Calculated properties

YVO4 (space group P4/nbm) / WC (remark: doubtful: it includes the strain energy of another functional's geometry) / energy per atom referenced to the I41/amd structure: 71.66 meV/atom
LuVO4 (space group Cmcm) / r²SCAN / energy per atom referenced to the I41/amd structure: 77.29 meV/atom